{"formula": "BaAg₂", "sg": "Imma, No. 74", "case": "(11-22) facet", "xc": "r2SCAN meta-GGA", "surface energy γ [J m⁻²]": 0.6}
{"formula": "WCo3", "sg": "P-6m2", "case": "(11-22) surface", "xc": "r2SCAN meta-GGA", "surface energy γ [J m⁻²]": 2.2}
{"formula": "delta-GaSe", "sg": "P6₃mc, No. 186", "case": "(11-20) facet", "xc": "r²SCAN+rVV10", "surface energy γ [J m⁻²]": 0.8}
{"formula": "defect chalcopyrite MnGa₂S₄", "case": "(110) facet", "xc": "r2SCAN meta-GGA", "remark": "may be polar", "surface energy γ [J m⁻²]": 0.7}